RPBE ΔSCF on r²SCAN+rVV10 geometries gives a surface Ru atom (bonded to 6 Al and 4 Ru, and to C and Si of the adsorbate; 0.2 Å above the adsorbate-free surface's top heavy atom) beside reacted SiMe3Cl (split into C2H6Si (on Ru), CH3 (on Ru) and Cl (on Al and Ru)) on bare (110) face of RuAl (coverage 1.00 × 10¹⁴ cm⁻²) (remark: its lab check passed, but had no case like this; its calibration, in a metal, may not carry over; other products may be lower) a Ru 3d5/2 core-level binding energy relative to EF (calibrated against one experimental peak) of 279.14 eV.

r²SCAN ΔSCF on r²SCAN+rVV10 geometries predicts that a surface Ru atom (bonded to 9 Ru, and to C of the adsorbate; 1.1 Å below the adsorbate-free surface's top heavy atom) beside reacted Cr(CO)6 (split into C5CrO5 (on Ru) and CO (on Ru)) on Ru(0001)-(2×2) with 0.25 ML of O in hcp sites (coverage 0.99 × 10¹⁴ cm⁻²) (remark: its lab check passed, but had no case like this; other products may be lower) has a Ru 3d5/2 core-level binding energy relative to EF (calibrated against one experimental peak) of 279.80 eV, a ruthenium 3d5/2 core-electron binding energy shift (ΔCEBE) from the same level in the substrate of -0.19 eV, a Ru 3d5/2 core-level shift excluding final-state screening, relative to the same line of the substrate of -0.34 eV and a screening component of the substrate-referenced ruthenium 3d5/2 binding-energy shift of 0.15 eV.